Computed values

compound  system  theory  remark  result
the aqueous cleavage of the Si-Si bond of Si(SiH3)F2-SiH3 (a cluster model of silicon) by HF2⁻  4 further explicit waters, etchant at 1 mol/L, associative path  ωB97M-V/SMD//B3LYP-D4  this method missed its lab check; in ωB97M-V/SMD it lies below a neighboring minimum, so is no barrier from that side  ΔG(TS4) vs. separated reactants (2 H transfers, 25 °C) 19.8 kJ mol⁻¹
the aqueous cleavage of the Zr-O bond of Zr(OH)3-OZr(OH)3 (a cluster model of ZrO2) by HF  6 further explicit waters, etchant at 1 mol/L, a path on which the metal first binds the new group  ωB97M-V/SMD//B3LYP-D4  this method missed its lab check; the vibrations don't confirm a saddle; includes the metal's uptake of water; the metal may hold too few waters; forms with a further bridge, which can be much lower, were left out  free energy of the Zr–O bond-breaking transition state TS4 relative to the isolated reactants at 25 °C -93.7 kJ mol⁻¹
the aqueous cleavage of the Si-N bond of Si(NH2)3-N(SiH3)2 (a cluster model of silicon nitride) by water (helped by H2SO4)  3 further explicit waters, etchant at 1 mol/L, its parts already together, associative path  PBE0-D3(BJ)/SMD//B3LYP-D4  this method missed its lab check  free energy of the Si–N bond-breaking transition state TS4 relative to the isolated reactants at 25 °C -41.1 kJ mol⁻¹
Ti–O cleavage reaction Ti(OSiH$_{3}$)$_{2}$(OH)–OSiH$_{3}$ + H$_{2}$O$_{2}$ in water (titanium silicate cluster model, O–O bond unbroken)  3 further explicit waters, etchant at 1 mol/L, a path on which the metal first binds the new group  PBE0-D3(BJ)/SMD//B3LYP-D4  this method missed its lab check; in ωB97M-V/SMD it lies below a neighboring minimum, so is no barrier from that side; includes the metal's uptake of water; the metal may hold too few waters; forms with a further bridge, which can be much lower, were left out  fourth transition-state free energy with respect to infinitely separated reactants (hydrogen transfer, 25 °C) 8.8 kJ mol⁻¹
breaking of the Si-N bond by OH⁻(aq) in SiN_x modeled as the cluster SiF$_{3}$-NHSi(NH$_{2}$)$_{3}$  3 further explicit waters, etchant at 1 mol/L, associative path  ωB97M-V/C-PCM//B3LYP-D4  this method missed its lab check  free energy of the Si–N bond-breaking transition state TS4 relative to the isolated reactants at 25 °C -29.6 kJ mol⁻¹; Gibbs free energy change from the separated reactants to the product complex at 25 °C -92.7 kJ mol⁻¹
wet-etch step in which H$_{3}$PO$_{4}$ in water breaks the Hf-O bond of the HfO$_{2}$ cluster model Hf(OH)$_{3}$-OHf(OH)$_{3}$  1 further explicit water, etchant at 1 mol/L, a path on which the metal first binds the new group  LC-ωPBE-D3(BJ)/SMD//B3LYP-D4  this method missed its lab check; includes the metal's uptake of water; the metal may hold too few waters; forms with a further bridge, which can be much lower, were left out  free energy of the Hf–O bond-breaking transition state TS4 relative to the isolated reactants at 25 °C -73.4 kJ mol⁻¹; Gibbs free energy change from the separated reactants to the product complex at 25 °C -80.3 kJ mol⁻¹
the aqueous cleavage of the Si-N bond of SiF3-N(CH3)SiH3 (a cluster model of SiCN) by F⁻  3 further explicit waters, etchant at 1 mol/L, associative path  PBE0-D3(BJ)/SMD//B3LYP-D4  this method missed its lab check  free energy of the Si–N bond-breaking transition state TS4 relative to the isolated reactants at 25 °C -26.2 kJ mol⁻¹; Gibbs free energy change from the separated reactants to the product complex at 25 °C -50.4 kJ mol⁻¹
aqueous cleavage of the Si-O bond of SiF-O at a corner of the prism Si6O9, on the edge between its two triangles, whose other corners bear H (a cluster model of SiO2) by acid hydrolysis with H3O⁺  3 further explicit waters, etchant at 1 mol/L, associative path  r²SCAN-D4/SMD//B3LYP-D4  this method missed its lab check; a structure keeps a stray imaginary mode; probably too high, as the hydronium must stay beside the bond  free energy of the Si–O bond-breaking transition state TS4 relative to the isolated reactants at 25 °C 102.0 kJ mol⁻¹
Nb–O bond cleavage in NbO(OH)2-ONbO(OH)2 (a cluster model of Nb2O5) by H2O2 in aqueous solution with the reagent's O–O bond left intact  microsolvated by 3 extra waters, 1 mol/L etchant, metal binds the entering ligand first  PBE0-D3(BJ)/SMD//B3LYP-D4  this method missed its lab check; no saddle was found, so a constrained structure stands in for it; includes the metal's uptake of water; the metal may hold too few waters; forms with a further bridge, which can be much lower, were left out  free energy of the Nb–O bond-breaking transition state TS4 relative to the isolated reactants at 25 °C 1.2 kJ mol⁻¹
wet-etch step in which HF in water breaks the Si-N bond of the SiCN cluster model SiF$_{3}$-NHCH$_{3}$  3 further explicit waters, etchant at 1 mol/L, associative path  r²SCAN-D4/SMD//B3LYP-D4  this method missed its lab check  Gibbs energy of the fourth transition state relative to the separated reactants, Si-N breaks and 3 H transfers, 25 °C -17.8 kJ mol⁻¹; Gibbs free energy change from the separated reactants to the product complex at 25 °C -109.9 kJ mol⁻¹
cleavage of the Si-N bond in SiF$_{3}$-N(SiH$_{3}$)$_{2}$ (a Si3N4 model cluster) by aqueous F⁻  4 further explicit waters, etchant at 1 mol/L, associative path  PBE0-D3(BJ)/SMD//B3LYP-D4  this method missed its lab check  free energy of the Si–N bond-breaking transition state TS4 relative to the isolated reactants at 25 °C -25.3 kJ mol⁻¹; Gibbs free energy change from the separated reactants to the product complex at 25 °C -54.0 kJ mol⁻¹
aqueous cleavage of the Si-Si bond of Si(OSiH3)2(SiH3)-SiH3 (a cluster model of silicon under its native oxide) by F⁻  3 further explicit waters, etchant at 1 mol/L, associative path  ωB97M-V/C-PCM//B3LYP-D4  this method missed its lab check; in ωB97M-V/SMD it lies below a neighboring minimum, so is no barrier from that side  fourth transition-state free energy with respect to infinitely separated reactants (hydrogen transfer, 25 °C) 42.6 kJ mol⁻¹
breaking of the silicon–silicon bond in SiF$_{3}$-Si(SiH$_{3}$)$_{2}$GeH$_{3}$ (a molecular model of SiGe) by the HF$_{2}$⁻ ion in water  3 further explicit waters, etchant at 1 mol/L, associative path  PBE0-D3(BJ)/SMD//B3LYP-D4  this method missed its lab check; in ωB97M-V/SMD it lies below a neighboring minimum, so is no barrier from that side  fourth transition-state free energy with respect to infinitely separated reactants (hydrogen transfer, 25 °C) -3.5 kJ mol⁻¹
aqueous oxidation of the Si-Si bond of SiF3-SiF3 (a cluster model of silicon) by peracetic acid  3 further explicit waters, etchant at 1 mol/L, multistep oxidation  ωB97M-V/C-PCM//B3LYP-D4  this method missed its lab check; no saddle was found, so a constrained structure stands in for it  ΔG‡ of TS4 measured from the separated reactants at 25 °C (Si–O scission and H transfer) 17.0 kJ mol⁻¹